Computed values

Task: estimate the r²SCAN result for La3Zn2Ge (P-3m1, #164).
Answer: interband contribution to ε_2 at 0.5 eV 27, interband contribution to ε_2 at 0.75 eV 36, interband contribution to ε_2 at 1 eV 31, interband contribution to ε_2 at 1.25 eV 35, interband contribution to ε_2 at 1.5 eV 32 and interband contribution to ε_2 at 2 eV 21

Task: estimate the r2SCAN+U+rVV10 result for Cs2LiMoCl6 (R-3m, #166).
Answer: E_form -1.95 eV per atom

Task: estimate the r2SCAN+rVV10 result for C16H14N4NiO6S4 (P-1, #2).
Answer: mean Ni Bader volume 13.0 Å3, mean C Bader volume 8.8 Å3, mean O Bader volume 17.3 Å3, mean N Bader volume 15.0 Å3, mean H Bader volume 4.0 Å3 and mean S Bader volume 25.6 Å3

Q: What does r2SCAN+rVV10 give for LiTlYBr5 (C2/c, #15)?
A: The avg. Bader charge (Li) is 0.90 e, the avg. Bader charge (Tl) is 0.73 e, the avg. Bader charge (Y) is 2.10 e and the avg. Bader charge (Br) is -0.75 e.

Q: What does r2SCAN+U shifted to the HSE06 gap give for Co2Ge3O8 (C2/m)?
A: The refractive index at 589 nm for light polarized at 33° to a is 1.91, the index of refraction at 589 nm for light polarized 22° from the c-axis is 1.95 and the refractive index n_b at 589 nm is 1.96.

Q: What does r2SCAN+U give for Bi5CoFe4O15 (P1, #1)?
A: The maximum spin moment within an atomic sphere is 3.76 Bohr magnetons.

Task: estimate the r²SCAN result for Dy3Mn3Ga2Si (P-62m, #189).
Answer: mean Dy Bader volume 17.6 Å3, mean Mn Bader volume 17.3 Å3, mean Ga Bader volume 25.6 Å3 and mean Si Bader volume 23.7 Å3

Q: What does r2SCAN with spin–orbit coupling give for CsRbSn2Sb2 (P3m1)?
A: The SOC-induced valence-band spin splitting is 130 meV, the spin-splitting energy ΔE (CB) is 33 meV and the spin-splitting coefficient α_CB is 1.0 eV Å.

Task: estimate the r²SCAN result for Ba2Pd2Cu (C2/c, #15).
Answer: barium electric field gradient (V_zz) 10.4 ×10²¹ V/m², asymmetry parameter of the electric field gradient at Ba 0.60, absolute value of the nuclear quadrupole coupling constant of barium 59.3 MHz, highest-frequency Ba NQR line 31.4 MHz, palladium electric field gradient (V_zz) 13.2 ×10²¹ V/m² and asymmetry parameter of the electric field gradient at Pd 0.77

Task: estimate the r²SCAN result for Ti2Ta3B6 (Cmmm).
Answer: titanium electric field gradient (V_zz) -1.15 ×10²¹ V/m², asymmetry parameter of the electric field gradient at Ti 0.67, absolute value of the nuclear quadrupole coupling constant of titanium 6.87 MHz and highest-frequency Ti NQR line 1.40 MHz

Task: estimate the r2SCAN+rVV10 result for La4ZnTe3 (Cmmm, #65).
Answer: C_abs/V of a small sphere in water (400–700 nm) 19 μm²/μm³ and C_abs/V of a small sphere in water (700–1350 nm) 12 μm²/μm³

Task: estimate the r2SCAN+rVV10 result for Y2Se (Cmcm).
Answer: C_abs/V of a small sphere in water (400–700 nm) 21 μm²/μm³ and C_abs/V of a small sphere in water (700–1350 nm) 8.4 μm²/μm³